Computed values

one Ni adatom on freestanding perfect 1H-WSe2 monolayer with the in-plane lattice expanded by 2% biaxially by rev-vdW-DF2 on r2SCAN+rVV10 geometries (remark: not checked against measurements) -> trans-sheet penetration energy barrier measured from the as-landed position 1.04 eV